O vacancy near the interface of the (001) face of monoclinic HfO2 on amorphous SiO2, 3.4 Å into monoclinic HfO2 from interface 1, site bonded to 3 Hf by HSE06 (remark: one site in one model) → net spin magnetic moment in charge state 0 0.00 Bohr magnetons, nearest Hf–Hf spacing across the vacancy for q = 0 3.30 Å
H-decorated W_In defect in the near-interface region of a-Al2O3 on bixbyite In2O3(001), distance to interface 1: 3.7 Å, bixbyite In2O3 side by HSE06 (remark: one site in one model; the passivant doesn't stay bonded at the defect) → net spin magnetic moment in charge state +2 2 Bohr magnetons, Hirshfeld spin population of the most spin-polarized atom, W, charge state +2 1.54 Bohr magnetons
O vacancy decorated with 2 H atoms near the amorphous Al2O3/amorphous InGaZn4O7 interface, depth in a-Al2O3 = 0.4 Å, relative to interface 2 by HSE06 (remark: one site in one model) → net spin magnetic moment in charge state 0 0.00 Bohr magnetons
missing C atom near the interface of SiO2 on the polar faces of 4H-SiC, Si-coordinated site (CN = 4) in 4H-SiC, d = 3.8 Å from interface 1, (0001) Si face in contact with SiO2 by HSE06 (remark: one site in one model) → net spin magnetic moment in charge state +2 0.00 Bohr magnetons, nearest Si–Si spacing across the vacancy for q = +2 3.27 Å
substitutional Ge on the Sn site in freestanding SnO monolayer by HSE06 (remark: such sites, shapes and spins missed their lab check) → total spin moment, charge state -2 0.0 Bohr magnetons, dNN(Ge–O), q = -2 1.85 Å, net atomic charge of Ge from Bader analysis, charge state -2 1.30 e
threefold-coordinated Ga atom with one dangling bond and three N neighbours, near the interface between Al2SiO5 and GaN(0001), 0.8 Å into the GaN from its (0001) gallium-face interface with Al2SiO5 (interface 1) by HSE06 (remark: one site in one model) → net spin magnetic moment in charge state -1 0.00 Bohr magnetons, shortest bond distance from the Ga atom, to a neighbouring N, charge state -1 2.125 Å, q_IAO(Ga), charge state -1 0.30 e
an O vacancy near the interface of HfO2/SiO2 on Si0.5Ge0.5(001) strained to Si, 0.1 Å into the amorphous SiO2 from interface 1, the upper (001) face of Si0.5Ge0.5 against SiO2, at a site bonded to 2 Si by HSE06 (remark: one site in one model) → net spin magnetic moment in charge state -2 0.00 Bohr magnetons, nearest Si–Si spacing across the vacancy for q = -2 5.69 Å
Cu-for-Sn substitution in a freestanding 1T-phase SnS2 monolayer by HSE06 (remark: such sites, shapes and spins missed their lab check) → total spin moment, charge state +2 1 Bohr magnetons, dNN(Cu–S), q = +2 2.27 Å, net atomic charge of Cu from Bader analysis, charge state +2 0.67 e, dNN(Cu–S), q = +1 2.38 Å, net atomic charge of Cu from Bader analysis, charge state +1 0.77 e, total spin moment, charge state 0 1 Bohr magnetons